DFT results

crystal	symmetry	method	zz component of the Mg electric-field-gradient tensor in its principal axis system [×10²¹ V/m²]	Mg quadrupolar asymmetry parameter η<sub>Q</sub>	magnitude of C<sub>Q</sub>(Mg) [MHz]	Mg NQR frequency ν<sub>NQR</sub> (highest line) [MHz]
Au2 Ga3 Mg1	No. 71	DFT (r2SCAN)	1.22	0.34	5.86	1.72